amorphous InGaZnO4 of low density (5.24 g/cm³), In atom (bonded to 6 O; 2.82 Å from the defect) at interstitial H (charge -1; as a hydroxyl; nearest metals In at 2.5 Å, In at 2.7 Å, Zn at 2.8 Å, In at 2.8 Å and In at 3.1 Å)
functional: r²SCAN
remark: such values missed their lab check, which had only other elements; a learned potential made the glass; metals trap two of the electrons, and in HSE06 such forms are almost never as stable as charge +1; includes a lasting rearrangement of the glass
¹¹⁵In C_Q: -218 MHz
asymmetry parameter of the nuclear quadrupole interaction: 0.89

low-cristobalite SiO2 (101) facet terminated by single silanols at 4.9/nm², surface O atom (bonded to Si, and to Mo of the adsorbate; 0.1 Å above the adsorbate-free surface's top heavy atom) beside the adsorbed product of the step O-MoOCl3* + H2O → O-MoCl3(OH)2* (earlier: MoOCl4 binds at O-H and loses Cl as HCl), coverage 0.61 per nm²
functional: r2SCAN+rVV10
remark: the product may have lower forms
O–Si bond length: 1.64 angstrom
distance from surface O to the bonded Mo atom of the adsorbate: 1.84 angstrom

GeCl4 on p(2×2)-O/Ru(0001), 0.25 ML O in hcp hollows, coverage 0.99 per nm², intact
functional: vdW-DF2
remark: not checked against measurements; at best metastable, as a reacted form is lower in r2SCAN+rVV10
binding energy to the surface (negative if bound): -0.65 eV